First-principles data

With HSE06 ΔSCF on r²SCAN+rVV10 geometries, we obtain for a surface Hf atom (bonded to 7 O; 2.6 Å below the adsorbate-free surface's top heavy atom) beside intact adsorbed Hf(NMe2)4 on OH-terminated amorphous HfO2 (6.7 OH nm⁻²) (areal coverage of 0.84 per square nanometer) (remark: its lab check passed, but had no case like this; one small patch, and a learned potential made the glass; at best metastable, as a reacted form is lower; a bond of the surface opens; less sure for a transition metal in a compound) a Hf 4f7/2 binding energy shift relative to the substrate peak of 0.64 eV. With HSE06 ΔSCF on r²SCAN+rVV10 geometries, we obtain for a Hf atom (in C7H14HfN3; bonded to 3 N and 5 C, and to N of the surface) of the adsorbed product of the step N-Hf(C5H5)(NMe2)2* + N2H4 → N-Hf(C5H5)(NMe2)(NHNH2)* + HNMe2 (earlier: HfCp(NMe2)3 binds at N-H and loses NMe2 as HNMe2) on β-Si3N4(0001) surface with 6.0 NH2 and 6.0 NH groups per nm² (areal coverage of 0.67 per square nanometer) (remark: not checked against measurements; the product may have lower forms; less sure for a transition metal in a compound) a Hf 4f7/2 binding energy shift with respect to Hf coordinated by 3 N and 5 C in gas-phase CpHf(NMe2)3 of -0.78 eV. With PBEsol ΔSCF on r²SCAN+rVV10 geometries, we obtain for a Hf atom (in CH3Cl2HfO; bonded to O and 2 Cl, and to 2 O of the surface) of the adsorbed product of the step O-HfCl3* + MeOH → O-HfCl2(OMe)* + HCl (earlier: HfCl4 binds at O-H and loses Cl as HCl) on α-cristobalite SiO2(101) with 4.9 single silanols per nm² (coverage 0.61 per nm²) (remark: not checked against measurements; the product may have lower forms; less sure for a transition metal in a compound) a Hf 4f7/2 BE shift from Hf with 4 bonded Cl neighbors in HfCl4 vapor of -1.47 eV. Calculations on a Hf atom (bonded to 4 F, and to N of the surface) of intact adsorbed HfF4 on pristine TiN (100) facet (areal coverage of 0.86 per square nanometer) with PBEsol ΔSCF on r²SCAN+rVV10 geometries (remark: not checked against measurements; less sure for a transition metal in a compound) yield a ΔBE(Hf 4f7/2) vs. Hf bonded to 4 F in gas-phase HfF4, after adding the work function Φ of the adsorbate-free surface of -5.69 eV. Calculations on a Hf atom (bonded to 4 Br, and to O of the surface) of intact adsorbed HfBr4 on Si(100)-2×1 surface saturated with H–Si–Si–OH dimers, all oriented the same way within a row (areal coverage of 0.85 per square nanometer) with HSE06 ΔSCF on r²SCAN+rVV10 geometries (remark: not checked against measurements; less sure, as electrons probably drifted into a level that the hole pulls down; less sure for a transition metal in a compound) yield a Hf 4f7/2 BE shift from Hf with 4 bonded Br neighbors in HfBr4 vapor of -2.00 eV.